First-principles data

1. Mg4Pd4GeSb3 (P-43m): r2SCAN+rVV10 density 6.65 g/cm³, energy above competing phases 34 meV/atom, cohesive energy 3.71 eV/atom, states at Fermi level 0.34 per eV per atom
2. ZrNi$_{2}$Be$_{3}$ (P6/mmm, #191): r2SCAN+rVV10 density 5.86 g/cm³, energy above competing phases -31 meV/atom, cohesive energy 5.02 eV/atom, states at Fermi level 0.55 per eV per atom
3. Sr2Ge3O8 (P-3): DFT (r2SCAN) density 4.62 g/cm³, cohesive energy 5.18 eV/atom
4. TiSnF6 (P1): DFT (r2SCAN) density 3.97 g/cm³, energy above competing phases 10 meV/atom, cohesive energy 4.85 eV/atom
5. Na$_{2}$AgPS$_{4}$ (I-4, #82): DFT (r2SCAN) density 2.93 g/cm³, energy above competing phases 15 meV/atom, cohesive energy 3.31 eV/atom
6. willemite (Zn$_{2}$SiO$_{4}$): DFT (r2SCAN) density 4.26 g/cm³, energy above competing phases -33 meV/atom, cohesive energy 4.97 eV/atom [measured: density 3.9 g/cm³ (willemite)]
7. Cd$_{2}$GaC (P-31m, #162): DFT (r2SCAN) density 6.83 g/cm³, energy above competing phases 73 meV/atom, cohesive energy 3.08 eV/atom, states at Fermi level 0.22 per eV per atom
8. LiMo$_{4}$N$_{5}$ (R3m, #160): DFT (r2SCAN) density 7.78 g/cm³, cohesive energy 5.41 eV/atom, states at Fermi level 0.46 per eV per atom
9. La$_{2}$VO$_{5}$ (Pnma, #62): r2SCAN+U density 5.52 g/cm³, energy above competing phases 7 meV/atom
10. CaCu$_{2}$O$_{2}$ (I4$_{1}$/amd, #141): r2SCAN+U density 5.11 g/cm³, energy above competing phases 34 meV/atom
11. CuAgAsP$_{3}$ (P-1, #2): r2SCAN+rVV10 density 5.22 g/cm³, cohesive energy 3.55 eV/atom
12. Ni$_{2}$MnO$_{3}$ (P-3m1, #164): DFT (r2SCAN) density 6.40 g/cm³, energy above competing phases 54 meV/atom, cohesive energy 4.92 eV/atom
13. CsB$_{12}$N$_{12}$(N$_{3}$) (P1, #1): DFT (r2SCAN) density 2.37 g/cm³, energy above competing phases 16 meV/atom, cohesive energy 6.44 eV/atom
14. CoGe (P6/mmm, #191): DFT (r2SCAN) density 8.11 g/cm³, energy above competing phases 42 meV/atom, cohesive energy 4.37 eV/atom, states at Fermi level 0.33 per eV per atom [measured: CoGe (Ni3Sn4 type, C2/m): density 8.24 g/cm³ (pycnometric)]
15. NaMg$_{6}$InS$_{8}$ (Fm-3m, #225): DFT (r2SCAN) density 3.07 g/cm³, energy above competing phases 25 meV/atom, cohesive energy 3.84 eV/atom
16. Na$_{2}$MnGeF$_{6}$ (R3, #146): r2SCAN+U density 3.51 g/cm³, energy above competing phases 143 meV/atom
17. RbPrZnS3 (Pnma): r2SCAN+rVV10 density 4.40 g/cm³, energy above competing phases 20 meV/atom
18. Sr$_{2}$Ac$_{3}$N$_{3}$H$_{4}$ (I4/mmm, #139): DFT (r2SCAN) density 6.78 g/cm³, energy above competing phases 53 meV/atom, cohesive energy 4.08 eV/atom
19. GaSn$_{9}$ (I-4, #82): DFT (r2SCAN) density 5.55 g/cm³, energy above competing phases 17 meV/atom, cohesive energy 3.16 eV/atom, states at Fermi level 0.27 per eV per atom
20. WAs$_{6}$O$_{12}$ (R-3, #148): DFT (r2SCAN) density 4.68 g/cm³, energy above competing phases 103 meV/atom, cohesive energy 4.50 eV/atom
21. Pt7I8Br6 (Cmce): DFT (r2SCAN) density 6.57 g/cm³, energy above competing phases 34 meV/atom, cohesive energy 2.99 eV/atom
22. Au (Fm-3m): DFT (r2SCAN) density 18.65 g/cm³, energy above competing phases 2 meV/atom, cohesive energy 3.42 eV/atom, states at Fermi level 0.27 per eV per atom [measured: density 19.32 g/cm³ (ccp, 293 K), cohesive energy 92 kcal/mol (evaporation energy)]
23. Ba2NiTiO5 (P4/mmm): r2SCAN+rVV10 density 6.37 g/cm³, energy above competing phases 46 meV/atom, cohesive energy 6.00 eV/atom
24. TiCoRuAl (F-43m, #216): DFT (r2SCAN) density 7.53 g/cm³, cohesive energy 5.57 eV/atom
25. BiPdSbO$_{6}$ (P312, #149): vdW-DF-cx density 7.44 g/cm³, energy above competing phases -1 meV/atom
26. PdSeS (P2$_{1}$2$_{1}$2$_{1}$, #19): vdW-DF3-opt2 density 5.95 g/cm³, energy above competing phases 35 meV/atom
27. Ta$_{9}$RhSb$_{2}$ (P-3c1, #165): r2SCAN+rVV10 density 15.38 g/cm³, energy above competing phases 60 meV/atom, cohesive energy 7.39 eV/atom, states at Fermi level 0.64 per eV per atom
28. bazirite (BaZrSi$_{3}$O$_{9}$): DFT (r2SCAN) density 3.78 g/cm³, energy above competing phases -10 meV/atom, cohesive energy 6.67 eV/atom [measured: density 3.82 g/cm³ (bazirite)]
29. MnAl$_{6}$C$_{5}$ (P2/c, #13): DFT (r2SCAN) density 3.35 g/cm³, energy above competing phases 97 meV/atom, cohesive energy 5.35 eV/atom
30. NaBiTeSe (R3m, #160): DFT (r2SCAN) density 6.12 g/cm³, energy above competing phases 6 meV/atom, cohesive energy 2.79 eV/atom
31. HfMn$_{2}$Co$_{4}$Si (P4/mmm, #123): DFT (r2SCAN) density 9.34 g/cm³, energy above competing phases 58 meV/atom, cohesive energy 4.91 eV/atom, states at Fermi level 0.27 per eV per atom
32. ordered Zr$_{0.75}$Ti$_{0.25}$Te (P-6m2, #187): DFT (r2SCAN) density 7.33 g/cm³, energy above competing phases 44 meV/atom, cohesive energy 4.80 eV/atom, states at Fermi level 0.16 per eV per atom